Formula  Symmetry  Case  Theory  Remark  Result
SnLa3O  Pm-3m, No. 221  -  HSE06 hybrid DFT  doubtful: it includes the strain energy of another functional's geometry  heat of formation -1.63 eV atom⁻¹
Al2PAs  P-4m2  +1.2% uniaxial strain along [001]  r2SCAN meta-GGA  -  average Poisson strain -0.382 %
ordered Zn1.5Cd0.5BiPN4  P1, No. 1  -  DFT (PBEsol)  without LO-TO splitting  highest-frequency Γ mode without LO–TO splitting 917 cm^-1
SnInPd3Se2  R-3m, No. 166  -  r2SCAN meta-GGA  -  DOS near EF (about ±0.2 eV) 0.543 states/eV per atom
Pt3NiCo2Fe2  Fmmm, No. 69  -  DFT (PBEsol)  -  bulk modulus K 238 GPa
InNa3I2Cl4  P-1, No. 2  -  DFT (PBEsol)  -  static εr 9.2
AgRbCs2F4  Immm, No. 71  -  TPSS  doubtful: it includes the strain energy of another functional's geometry  excess enthalpy over a mechanical mixture of Immm Cs3AgF4 and Immm Rb3AgF4 15.27 meV per atom
LuMoO4Br  P-1  -  DFT (PBEsol)  -  mean atomic volume 17.0 Å^3/atom
NiTiP  P63/mmc, No. 194  -  PBEsol+DMFT  -  largest long-lived d-shell local moment in the paramagnetic state 0.149 μB; largest instantaneous d-shell magnetic moment 1.594 μB; quasi-particle mass in units of the bare band mass 1.209
AlGa2N2Sb  P3m1, No. 156  -  DFT (PBEsol)  -  DOS near EF (about ±0.4 eV) 0.188 states/eV per atom
RuP4  C2221, No. 20  -  LDA+U  without LO-TO splitting  highest-frequency Γ mode without LO–TO splitting 527 cm^-1
InSc2LuN  P4/mmm, No. 123  -  r2SCAN meta-GGA  -  DOS near EF (about ±0.2 eV) 0.453 states/eV per atom; ħω_p (directional average) 3.040 eV; bare in-plane plasma frequency ωp,ab 3.046 eV; Drude ħω_p (c-axis component) 3.028 eV; mean ρ0 × λ over crystal directions 20.48 10⁻¹⁶ Ω m²; resistivity–mean free path product in the basal plane 20.18 10⁻¹⁶ Ω m²